Simulation summary

* tetragonal KAg$_9$Zn$_2$(101) slab [I4$_1$/amd]: r2SCAN surface energy 0.77 J/m2
* monoclinic HfNb$_6$Mo$_2$ [C2/m]: r2SCAN shear modulus 38 GPa, Young's modulus 107 GPa
* orthorhombic Hg$_2$PI [Pmma]: G0W0 with spin-orbit coupling computed band gap 1.87 eV
* tetragonal Zn$_4$BeS$_5$(100) slab [I$\bar{4}$m2]: r2SCAN surface energy 0.55 J/m2
* cubic Nb$_3$Mn$_3$C(110) slab [Fd$\bar{3}$m]: PBEsol surface energy 3.12 J/m2
* Y5S7 [C2/m]: r2SCAN shear modulus 40.9 GPa, Young's modulus 105 GPa
* orthorhombic CaY$_2$BeO$_5$ [Pnma]: r2SCAN volume 11.2 Å³/atom
* orthorhombic Rb$_2$LiNbSe$_4$ [Fddd]: r²SCAN+rVV10 energy of formation -1.27 eV/atom
* Ga2AlTe3 [C2/m]: r²SCAN+rVV10 net moment 0.00 μB/atom
* hexagonal AgCuGa$_2$O$_4$ [P$\bar{6}$m2]: derived from DFT (r²SCAN) band gap of the r2SCAN run from which G0W0 starts 0.59 eV
* rhombohedral Sc$_2$GeTe$_4$ [R$\bar{3}$m]: r²SCAN+rVV10 density 5.49 g/cm³, energy above competing phases 76 meV/atom, cohesive energy 4.19 eV/atom
* orthorhombic CoAlSi [Pnma]: r2SCAN net moment 0.00 μB/atom
* AuBe [P213]: the RPA on the bulk modulus (on r²SCAN's orbitals) bulk modulus by the RPA 163.3 GPa
* monoclinic SbAs$_3$Te$_6$(20$\bar{5}$) slab [P2$_1$/m]: r²SCAN+rVV10 surface energy 0.21 J/m2
* cubic Li$_5$Hf$_3$Se$_8$ [P4$_3$32]: r²SCAN+rVV10 shear modulus 34.1 GPa, Young's modulus 84 GPa
* TiVGeC [P-3m1], double counting: fixed, bands: pbesol, kelvin: 600: PBEsol+DMFT at 600 K with a fixed double counting, paramagnetic paramagnet's gap by DMFT 0.0 eV, mass enhancement by DMFT 1.16, electronic heat capacity coefficient γ by DMFT, per formula unit 3.9 mJ/(mol K²), paramagnet's largest lasting local moment along one axis by DMFT 0.13 μB, largest instantaneous local moment along one axis by DMFT 1.80 μB
* orthorhombic MnFeB$_3$ [Cmcm], double counting: fixed, bands: pbesol, kelvin: 600: PBEsol+DMFT at 600 K with a fixed double counting, paramagnetic paramagnet's gap by DMFT 0.0 eV, paramagnet's largest lasting local moment along one axis by DMFT 1.72 μB, largest instantaneous local moment along one axis by DMFT 2.47 μB
* cubic In$_8$BiP$_7$ [F$\bar{4}$3m]: r²SCAN+rVV10 bulk modulus 64 GPa
* orthorhombic GdPdZn(210) slab [Pnma]: r2SCAN surface energy 1.09 J/m2
* tetragonal Ca$_2$TiO$_4$ [I4/mmm]: AFQMC on cohesion (with the RPA's size correction) cohesive energy by AFQMC 6.018 eV per atom, share of the cohesive energy that comes from correlation 36 %
* triclinic AgCoF$_6$ [P$\bar{1}$]: r²SCAN+U net moment 0.25 μB/atom
* monoclinic Hf$_3$TiN [C2/m]: r2SCAN density 11.26 g/cm³, energy above competing phases 90 meV/atom, cohesive energy 6.49 eV/atom, states at Fermi level 0.96 per eV per atom
* Ti2TaMo2 [R-3m]: r²SCAN+rVV10 volume 16.3 Å³/atom
* Co2(PO4)(OH) [Pnnm]: HSE06 mean altermagnetic splitting in HSE06 0.007 eV
* Ti2Nb2C3 [C2/m]: r2SCAN shear modulus 135 GPa, Young's modulus 336 GPa
* monoclinic TlSeS(11$\bar{2}$) slab [C2/c]: r²SCAN+rVV10 surface energy 0.27 J/m2
* triclinic K$_2$Cu$_3$Ge$_5$O$_{14}$ [P$\bar{1}$]: r²SCAN+U largest atomic moment 0.71 μB, magnetisation 0.00 T, lead of parallel spins over the best other order -2 meV per magnetic atom
* monoclinic Ba$_2$S$_3$ [C2/m]: diffusion Monte Carlo on cohesion (with LDA's fixed nodes, against r²SCAN+rVV10) correction by diffusion Monte Carlo to the cohesive energy -0.24 eV per atom
* orthorhombic SiS2 [Ibam]: r2SCAN net moment 0.00 μB/atom
* triclinic Cu$_2$ZnGeTeS$_3$ [P1]: r²SCAN+rVV10 shear modulus 34 GPa, Young's modulus 88 GPa
* hexagonal Co$_5$Al [P$\bar{6}$2m]: r2SCAN bulk modulus 203 GPa
* orthorhombic Ba$_2$GeSe [Cmcm]: r²SCAN+rVV10 shear modulus 20 GPa, Young's modulus 50 GPa